A neutral Sb self-interstitial in rock-salt USb (supercell of 32 atoms, under antimony-rich conditions) was studied in DFT-PBEsol, where its formation energy equals 2.63 eV. A neutral N self-interstitial in Ga7AlN5P3 [Pm, no. 6] (32-atom supercell, elemental reference states) was studied in DFT-r2SCAN, where its formation energy equals 2.45 eV. A neutral In-on-Sr antisite in SrIn2N2 [P63/mmc] (40-atom cell, from the pure elements) was studied in DFT-PBEsol (remark: doubtful), where its formation energy equals 3.04 eV. Within r²SCAN+SOC, a neutral missing Al atom (site 2 of 2) in TaPt12Al3 [P4/mmm, no. 123] (32-atom supercell, elemental reference states) (remark: doubtful: it includes the strain energy of another functional's geometry) is found to have a formation energy of 3.40 eV. Neutral Sc on the In site (site 1 of 3) in YSc2In3N6 [P4mm, no. 99] (48-atom supercell, elemental reference states) was studied in DFT-HSE06 (remark: doubtful: it includes the strain energy of another functional's geometry), where its formation energy equals -4.62 eV. Within DFT-PBEsol, a neutral missing Ni atom (next to 11 Ni and 1 Si) in Ni8Si [I4/mmm, no. 139] (supercell of 27 atoms, under nickel-rich conditions) is found to have a formation energy of 1.81 eV. A neutral missing Cl atom (site 2 of 2) in MoO2Cl2 [Cc, no. 9] (30-atom supercell, elemental reference states) was studied in DFT-HSE06 (remark: doubtful: it includes the strain energy of another functional's geometry), where its formation energy equals 1.22 eV. Within MACE-MPA-0 (machine-learned potential), a neutral missing N atom in MnFe2ZnN [P4/mmm, no. 123] (30-atom supercell, elemental reference states) is found to have a formation energy of 1.46 eV. Within DFT-HSE06, a neutral missing In atom in a sheet of InSb2Se (36-atom supercell, elemental reference states) (remark: doubtful: it includes the strain energy of another functional's geometry) is found to have a formation energy of 1.40 eV. Neutral Cu in an interstitial position in Sn2Si5CGe6 [P1, no. 1] (28-atom supercell, elemental reference states) was studied in DFT (LDA) (remark: doubtful: it includes the strain energy of another functional's geometry), where its formation energy equals 0.04 eV. A neutral missing Zr atom in Tl2ZrS3 [P21/m, no. 11] (24-atom supercell, elemental reference states) was studied in PET-OMat-S (machine-learned potential) (remark: doubtful: it includes the strain energy of another functional's geometry), where its formation energy equals 7.24 eV. Neutral Ni on the W site in Ti2WNi [Fm-3m, no. 225] (32-atom supercell, elemental reference states) was studied in DFT-HSE06 (remark: doubtful: it includes the strain energy of another functional's geometry), where its formation energy equals -0.80 eV.